Computed values

rhombohedral Li3Ga2 [R-3m], r2SCAN lattice parameters and atomic positions by PBEsol + Boltzmann transport with a constant mean free path (remark: not checked against measurements) → transverse Lorentz-force magnetoresistance Δρ/ρ (mean over three axes, B × MFP = 100 T nm) 0.86 %, transverse Lorentz-force magnetoresistance Δρ/ρ (mean over three axes, B × MFP = 1000 T nm) 19 %, longitudinal orbital magnetoresistance Δρ/ρ at Bℓ = 100 T nm, averaged over three axes 0.34 %, longitudinal orbital magnetoresistance Δρ/ρ at Bℓ = 1000 T nm, averaged over three axes 13 %
L12 LaPd3 [Pm-3m], r2SCAN lattice parameters and atomic positions by PBEsol + Boltzmann transport with a constant mean free path (remark: not checked against measurements) → transverse Lorentz-force magnetoresistance Δρ/ρ (mean over three axes, B × MFP = 100 T nm) 0.18 %, transverse Lorentz-force magnetoresistance Δρ/ρ (mean over three axes, B × MFP = 1000 T nm) 12 %, longitudinal orbital magnetoresistance Δρ/ρ at Bℓ = 100 T nm, averaged over three axes 0.24 %, longitudinal orbital magnetoresistance Δρ/ρ at Bℓ = 1000 T nm, averaged over three axes 14 %
LaRh3Ga2 [P6/mmm], r2SCAN structure by r2SCAN + Boltzmann transport with a constant mean free path (remark: not checked against measurements) → transverse Lorentz-force magnetoresistance Δρ/ρ (mean over three axes, B × MFP = 100 T nm) 1.3 %, transverse Lorentz-force magnetoresistance Δρ/ρ (mean over three axes, B × MFP = 1000 T nm) 29 %, longitudinal orbital magnetoresistance Δρ/ρ at Bℓ = 100 T nm, averaged over three axes 0.74 %, longitudinal orbital magnetoresistance Δρ/ρ at Bℓ = 1000 T nm, averaged over three axes 12 %
Ti2CdC MAX phase, r2SCAN lattice parameters and atomic positions by PBEsol + Boltzmann transport with a constant mean free path (remark: not checked against measurements) → transverse Lorentz-force magnetoresistance Δρ/ρ (mean over three axes, B × MFP = 100 T nm) 1.6 %, transverse Lorentz-force magnetoresistance Δρ/ρ (mean over three axes, B × MFP = 1000 T nm) 50 %, longitudinal orbital magnetoresistance Δρ/ρ at Bℓ = 100 T nm, averaged over three axes 0.76 %, longitudinal orbital magnetoresistance Δρ/ρ at Bℓ = 1000 T nm, averaged over three axes 12 %
monoclinic HfPdGe [P21/m], crystal structure from r2SCAN, cell edges b, a, c in order of increasing length by r2SCAN+SOC + Boltzmann transport with a constant mean free path (remark: not checked against measurements) → transverse Lorentz-force magnetoresistance Δρ/ρ (mean over three axes, B × MFP = 100 T nm) 2.8 %, transverse Lorentz-force magnetoresistance Δρ/ρ (mean over three axes, B × MFP = 1000 T nm) 80 %, longitudinal orbital magnetoresistance Δρ/ρ at Bℓ = 100 T nm, averaged over three axes 1.4 %, longitudinal orbital magnetoresistance Δρ/ρ at Bℓ = 1000 T nm, averaged over three axes 28 %
rhombohedral Sr3Au2 [R-3], r2SCAN lattice parameters and atomic positions by LAK + Boltzmann transport with a constant mean free path (remark: not checked against measurements) → transverse Lorentz-force magnetoresistance Δρ/ρ (mean over three axes, B × MFP = 100 T nm) 5.2 %, transverse Lorentz-force magnetoresistance Δρ/ρ (mean over three axes, B × MFP = 1000 T nm) 97 %, longitudinal orbital magnetoresistance Δρ/ρ at Bℓ = 100 T nm, averaged over three axes 3.1 %, longitudinal orbital magnetoresistance Δρ/ρ at Bℓ = 1000 T nm, averaged over three axes 40 %
hexagonal Li2Sb [P-62c], r2SCAN lattice parameters and atomic positions by LAK + Boltzmann transport with a constant mean free path (remark: not checked against measurements) → transverse Lorentz-force magnetoresistance Δρ/ρ (mean over three axes, B × MFP = 100 T nm) 0.70 %, transverse Lorentz-force magnetoresistance Δρ/ρ (mean over three axes, B × MFP = 1000 T nm) 33 %, longitudinal orbital magnetoresistance Δρ/ρ at Bℓ = 100 T nm, averaged over three axes 0.48 %, longitudinal orbital magnetoresistance Δρ/ρ at Bℓ = 1000 T nm, averaged over three axes 20 %
orthorhombic Al6Re [Cmcm], crystal structure from r2SCAN, cell edges b, a, c in order of increasing length by PBEsol + Boltzmann transport with a constant mean free path (remark: not checked against measurements) → transverse Lorentz-force magnetoresistance Δρ/ρ (mean over three axes, B × MFP = 100 T nm) 1.3 %, transverse Lorentz-force magnetoresistance Δρ/ρ (mean over three axes, B × MFP = 1000 T nm) 29 %, longitudinal orbital magnetoresistance Δρ/ρ at Bℓ = 100 T nm, averaged over three axes 0.53 %, longitudinal orbital magnetoresistance Δρ/ρ at Bℓ = 1000 T nm, averaged over three axes 13 %
orthorhombic Pd3S [Cmcm], r2SCAN-relaxed structure, b < c < a by HSE06 + Boltzmann transport with a constant mean free path (remark: not checked against measurements) → transverse Lorentz-force magnetoresistance Δρ/ρ (mean over three axes, B × MFP = 100 T nm) 3.6 %, transverse Lorentz-force magnetoresistance Δρ/ρ (mean over three axes, B × MFP = 1000 T nm) 68 %, longitudinal orbital magnetoresistance Δρ/ρ at Bℓ = 100 T nm, averaged over three axes 1.7 %, longitudinal orbital magnetoresistance Δρ/ρ at Bℓ = 1000 T nm, averaged over three axes 28 %
tetragonal BaRh2B2 [I4/mmm], r2SCAN lattice parameters and atomic positions by r2SCAN+SOC + Boltzmann transport with a constant mean free path (remark: not checked against measurements) → transverse Lorentz-force magnetoresistance Δρ/ρ (mean over three axes, B × MFP = 100 T nm) 2.3 %, transverse Lorentz-force magnetoresistance Δρ/ρ (mean over three axes, B × MFP = 1000 T nm) 67 %, longitudinal orbital magnetoresistance Δρ/ρ at Bℓ = 100 T nm, averaged over three axes 0.73 %, longitudinal orbital magnetoresistance Δρ/ρ at Bℓ = 1000 T nm, averaged over three axes 12 %
tetragonal Hf2Ge [I4/mcm], r2SCAN lattice parameters and atomic positions by LAK + Boltzmann transport with a constant mean free path (remark: not checked against measurements) → transverse Lorentz-force magnetoresistance Δρ/ρ (mean over three axes, B × MFP = 100 T nm) 3.0 %, transverse Lorentz-force magnetoresistance Δρ/ρ (mean over three axes, B × MFP = 1000 T nm) 65 %, longitudinal orbital magnetoresistance Δρ/ρ at Bℓ = 100 T nm, averaged over three axes 1.2 %, longitudinal orbital magnetoresistance Δρ/ρ at Bℓ = 1000 T nm, averaged over three axes 18 %
Ni3Sn [P63/mmc], r2SCAN structure by HSE06 + Boltzmann transport with a constant mean free path (remark: not checked against measurements) → transverse Lorentz-force magnetoresistance Δρ/ρ (mean over three axes, B × MFP = 100 T nm) 1.3 %, transverse Lorentz-force magnetoresistance Δρ/ρ (mean over three axes, B × MFP = 1000 T nm) 32 %, longitudinal orbital magnetoresistance Δρ/ρ at Bℓ = 100 T nm, averaged over three axes 0.78 %, longitudinal orbital magnetoresistance Δρ/ρ at Bℓ = 1000 T nm, averaged over three axes 15 %
orthorhombic NaSi6 [Cmcm], crystal structure from r²SCAN, cell edges a, b, c in order of increasing length by r2SCAN + Boltzmann transport with a constant mean free path (remark: not checked against measurements) → transverse Lorentz-force magnetoresistance Δρ/ρ (mean over three axes, B × MFP = 100 T nm) 0.90 %, transverse Lorentz-force magnetoresistance Δρ/ρ (mean over three axes, B × MFP = 1000 T nm) 38 %, longitudinal orbital magnetoresistance Δρ/ρ at Bℓ = 100 T nm, averaged over three axes 0.48 %, longitudinal orbital magnetoresistance Δρ/ρ at Bℓ = 1000 T nm, averaged over three axes 21 %
monoclinic RhBi2 [P21/c], crystal structure from r2SCAN, cell edges b, a, c in order of increasing length by r2SCAN + Boltzmann transport with a constant mean free path (remark: not checked against measurements) → transverse Lorentz-force magnetoresistance Δρ/ρ (mean over three axes, B × MFP = 100 T nm) 2.7 %, transverse Lorentz-force magnetoresistance Δρ/ρ (mean over three axes, B × MFP = 1000 T nm) 110 %, longitudinal orbital magnetoresistance Δρ/ρ at Bℓ = 100 T nm, averaged over three axes 1.1 %, longitudinal orbital magnetoresistance Δρ/ρ at Bℓ = 1000 T nm, averaged over three axes 20 %
ScRe2 [P63/mmc], r2SCAN structure by LAK + Boltzmann transport with a constant mean free path (remark: not checked against measurements) → transverse Lorentz-force magnetoresistance Δρ/ρ (mean over three axes, B × MFP = 100 T nm) 1.5 %, transverse Lorentz-force magnetoresistance Δρ/ρ (mean over three axes, B × MFP = 1000 T nm) 41 %, longitudinal orbital magnetoresistance Δρ/ρ at Bℓ = 100 T nm, averaged over three axes 0.52 %, longitudinal orbital magnetoresistance Δρ/ρ at Bℓ = 1000 T nm, averaged over three axes 9.7 %
orthorhombic YAlGe [Cmcm], relaxed using the r2SCAN functional, a the shortest axis and b the longest by LAK + Boltzmann transport with a constant mean free path (remark: not checked against measurements) → transverse Lorentz-force magnetoresistance Δρ/ρ (mean over three axes, B × MFP = 100 T nm) 1.6 %, transverse Lorentz-force magnetoresistance Δρ/ρ (mean over three axes, B × MFP = 1000 T nm) 39 %, longitudinal orbital magnetoresistance Δρ/ρ at Bℓ = 100 T nm, averaged over three axes 0.57 %, longitudinal orbital magnetoresistance Δρ/ρ at Bℓ = 1000 T nm, averaged over three axes 15 %
CrB-type YGe, crystal structure from r2SCAN, cell edges c, a, b in order of increasing length by PBEsol + Boltzmann transport with a constant mean free path (remark: not checked against measurements) → transverse Lorentz-force magnetoresistance Δρ/ρ (mean over three axes, B × MFP = 100 T nm) 1.0 %, transverse Lorentz-force magnetoresistance Δρ/ρ (mean over three axes, B × MFP = 1000 T nm) 31 %, longitudinal orbital magnetoresistance Δρ/ρ at Bℓ = 100 T nm, averaged over three axes 0.51 %, longitudinal orbital magnetoresistance Δρ/ρ at Bℓ = 1000 T nm, averaged over three axes 17 %
orthorhombic TaPd2 [Immm], crystal structure from r²SCAN, cell edges a, b, c in order of increasing length by LAK + Boltzmann transport with a constant mean free path (remark: not checked against measurements) → transverse Lorentz-force magnetoresistance Δρ/ρ (mean over three axes, B × MFP = 100 T nm) 0.45 %, transverse Lorentz-force magnetoresistance Δρ/ρ (mean over three axes, B × MFP = 1000 T nm) 16 %, longitudinal orbital magnetoresistance Δρ/ρ at Bℓ = 100 T nm, averaged over three axes 0.41 %, longitudinal orbital magnetoresistance Δρ/ρ at Bℓ = 1000 T nm, averaged over three axes 12 %
TiSnSb [Fddd], r2SCAN structure, axes a < b < c by r2SCAN + Boltzmann transport with a constant mean free path (remark: not checked against measurements) → transverse Lorentz-force magnetoresistance Δρ/ρ (mean over three axes, B × MFP = 100 T nm) 2.1 %, transverse Lorentz-force magnetoresistance Δρ/ρ (mean over three axes, B × MFP = 1000 T nm) 50 %, longitudinal orbital magnetoresistance Δρ/ρ at Bℓ = 100 T nm, averaged over three axes 0.93 %, longitudinal orbital magnetoresistance Δρ/ρ at Bℓ = 1000 T nm, averaged over three axes 18 %
orthorhombic NiAs2 [Pbca], crystal structure from r²SCAN, cell edges a, b, c in order of increasing length by r2SCAN + Boltzmann transport with a constant mean free path (remark: not checked against measurements) → transverse Lorentz-force magnetoresistance Δρ/ρ (mean over three axes, B × MFP = 100 T nm) 3.6 %, transverse Lorentz-force magnetoresistance Δρ/ρ (mean over three axes, B × MFP = 1000 T nm) 110 %, longitudinal orbital magnetoresistance Δρ/ρ at Bℓ = 100 T nm, averaged over three axes 1.1 %, longitudinal orbital magnetoresistance Δρ/ρ at Bℓ = 1000 T nm, averaged over three axes 14 %
tetragonal SrAuSi3 [I4mm], r2SCAN lattice parameters and atomic positions by LAK + Boltzmann transport with a constant mean free path (remark: not checked against measurements) → transverse Lorentz-force magnetoresistance Δρ/ρ (mean over three axes, B × MFP = 100 T nm) 1.4 %, transverse Lorentz-force magnetoresistance Δρ/ρ (mean over three axes, B × MFP = 1000 T nm) 21 %, longitudinal orbital magnetoresistance Δρ/ρ at Bℓ = 100 T nm, averaged over three axes 0.73 %, longitudinal orbital magnetoresistance Δρ/ρ at Bℓ = 1000 T nm, averaged over three axes 5.1 %
tetragonal SrRh2P2 [I4/mmm], r2SCAN lattice parameters and atomic positions by LAK + Boltzmann transport with a constant mean free path (remark: not checked against measurements) → transverse Lorentz-force magnetoresistance Δρ/ρ (mean over three axes, B × MFP = 100 T nm) 0.88 %, transverse Lorentz-force magnetoresistance Δρ/ρ (mean over three axes, B × MFP = 1000 T nm) 33 %, longitudinal orbital magnetoresistance Δρ/ρ at Bℓ = 100 T nm, averaged over three axes 0.27 %, longitudinal orbital magnetoresistance Δρ/ρ at Bℓ = 1000 T nm, averaged over three axes 8.2 %
orthorhombic SrSn4 [Cmcm], relaxed using the r2SCAN functional, a the shortest axis and b the longest by HSE06 + Boltzmann transport with a constant mean free path (remark: not checked against measurements) → transverse Lorentz-force magnetoresistance Δρ/ρ (mean over three axes, B × MFP = 100 T nm) 6.4 %, transverse Lorentz-force magnetoresistance Δρ/ρ (mean over three axes, B × MFP = 1000 T nm) 130 %, longitudinal orbital magnetoresistance Δρ/ρ at Bℓ = 100 T nm, averaged over three axes 3.0 %, longitudinal orbital magnetoresistance Δρ/ρ at Bℓ = 1000 T nm, averaged over three axes 45 %
SrPtAs [P63/mmc], r2SCAN structure by r2SCAN+SOC + Boltzmann transport with a constant mean free path (remark: not checked against measurements) → transverse Lorentz-force magnetoresistance Δρ/ρ (mean over three axes, B × MFP = 100 T nm) 0.60 %, transverse Lorentz-force magnetoresistance Δρ/ρ (mean over three axes, B × MFP = 1000 T nm) 34 %, longitudinal orbital magnetoresistance Δρ/ρ at Bℓ = 100 T nm, averaged over three axes 0.15 %, longitudinal orbital magnetoresistance Δρ/ρ at Bℓ = 1000 T nm, averaged over three axes 2.9 %
half-Heusler MgCuBi, r2SCAN lattice parameters and atomic positions by PBEsol + Boltzmann transport with a constant mean free path (remark: not checked against measurements) → transverse Lorentz-force magnetoresistance Δρ/ρ (mean over three axes, B × MFP = 100 T nm) 1.8 %, transverse Lorentz-force magnetoresistance Δρ/ρ (mean over three axes, B × MFP = 1000 T nm) 58 %, longitudinal orbital magnetoresistance Δρ/ρ at Bℓ = 100 T nm, averaged over three axes 1.7 %, longitudinal orbital magnetoresistance Δρ/ρ at Bℓ = 1000 T nm, averaged over three axes 24 %
tetragonal RhSn4 [I41/acd], r2SCAN lattice parameters and atomic positions by PBEsol + Boltzmann transport with a constant mean free path (remark: not checked against measurements) → transverse Lorentz-force magnetoresistance Δρ/ρ (mean over three axes, B × MFP = 100 T nm) 8.1 %, transverse Lorentz-force magnetoresistance Δρ/ρ (mean over three axes, B × MFP = 1000 T nm) 120 %, longitudinal orbital magnetoresistance Δρ/ρ at Bℓ = 100 T nm, averaged over three axes 3.3 %, longitudinal orbital magnetoresistance Δρ/ρ at Bℓ = 1000 T nm, averaged over three axes 37 %
cubic PtSbSe [P213], r2SCAN lattice parameters and atomic positions by HSE06 + Boltzmann transport with a constant mean free path (remark: not checked against measurements) → transverse Lorentz-force magnetoresistance Δρ/ρ (mean over three axes, B × MFP = 100 T nm) 1.6 %, transverse Lorentz-force magnetoresistance Δρ/ρ (mean over three axes, B × MFP = 1000 T nm) 49 %, longitudinal orbital magnetoresistance Δρ/ρ at Bℓ = 100 T nm, averaged over three axes 0.68 %, longitudinal orbital magnetoresistance Δρ/ρ at Bℓ = 1000 T nm, averaged over three axes 23 %
B2 MgPd, r2SCAN lattice parameters and atomic positions by r2SCAN+SOC + Boltzmann transport with a constant mean free path (remark: not checked against measurements; the lattice has imaginary phonons at 295 K in one or more functionals) → transverse Lorentz-force magnetoresistance Δρ/ρ (mean over three axes, B × MFP = 100 T nm) 1.6 %, transverse Lorentz-force magnetoresistance Δρ/ρ (mean over three axes, B × MFP = 1000 T nm) 30 %, longitudinal orbital magnetoresistance Δρ/ρ at Bℓ = 100 T nm, averaged over three axes 0.18 %, longitudinal orbital magnetoresistance Δρ/ρ at Bℓ = 1000 T nm, averaged over three axes 2.2 %
triclinic KHg [P-1], crystal structure from r²SCAN, cell edges a, b, c in order of increasing length by PBEsol + Boltzmann transport with a constant mean free path (remark: not checked against measurements) → transverse Lorentz-force magnetoresistance Δρ/ρ (mean over three axes, B × MFP = 100 T nm) 3.3 %, transverse Lorentz-force magnetoresistance Δρ/ρ (mean over three axes, B × MFP = 1000 T nm) 60 %, longitudinal orbital magnetoresistance Δρ/ρ at Bℓ = 100 T nm, averaged over three axes 1.7 %, longitudinal orbital magnetoresistance Δρ/ρ at Bℓ = 1000 T nm, averaged over three axes 25 %
orthorhombic LiCa2Ge3 [Pnnm], crystal structure from r2SCAN, cell edges c, a, b in order of increasing length by PBEsol + Boltzmann transport with a constant mean free path (remark: not checked against measurements) → transverse Lorentz-force magnetoresistance Δρ/ρ (mean over three axes, B × MFP = 100 T nm) 1.1 %, transverse Lorentz-force magnetoresistance Δρ/ρ (mean over three axes, B × MFP = 1000 T nm) 57 %, longitudinal orbital magnetoresistance Δρ/ρ at Bℓ = 100 T nm, averaged over three axes 0.54 %, longitudinal orbital magnetoresistance Δρ/ρ at Bℓ = 1000 T nm, averaged over three axes 18 %
AlB2-type ZrB2 [P6/mmm], r2SCAN lattice parameters and atomic positions by PBEsol + Boltzmann transport with a constant mean free path (remark: not checked against measurements) → transverse Lorentz-force magnetoresistance Δρ/ρ (mean over three axes, B × MFP = 100 T nm) 2.0 %, transverse Lorentz-force magnetoresistance Δρ/ρ (mean over three axes, B × MFP = 1000 T nm) 80 %, longitudinal orbital magnetoresistance Δρ/ρ at Bℓ = 100 T nm, averaged over three axes 1.7 %, longitudinal orbital magnetoresistance Δρ/ρ at Bℓ = 1000 T nm, averaged over three axes 44 %
monoclinic Pd13Ga5 [C2/m], r2SCAN-relaxed structure, b < c < a by LAK + Boltzmann transport with a constant mean free path (remark: not checked against measurements) → transverse Lorentz-force magnetoresistance Δρ/ρ (mean over three axes, B × MFP = 100 T nm) 4.3 %, transverse Lorentz-force magnetoresistance Δρ/ρ (mean over three axes, B × MFP = 1000 T nm) 82 %, longitudinal orbital magnetoresistance Δρ/ρ at Bℓ = 100 T nm, averaged over three axes 2.3 %, longitudinal orbital magnetoresistance Δρ/ρ at Bℓ = 1000 T nm, averaged over three axes 34 %